First-principles data

YbPdIn (P-62m) was studied in DFT-r2SCAN, where its theoretical density equals 9.98 g/cm^3, its energy above the lowest-energy combination of other phases equals -42 meV/atom, its atomization energy per atom equals 3.68 eV atom⁻¹ and its DOS at the Fermi level equals 0.97 per eV per atom.
Within DFT-r2SCAN, SrCu6As4 (I4/mmm) is found to have a theoretical density of 6.96 g/cm^3, an energy above the lowest-energy combination of other phases of 19 meV/atom, an atomization energy per atom of 3.60 eV atom⁻¹ and a DOS at the Fermi level of 0.31 per eV per atom.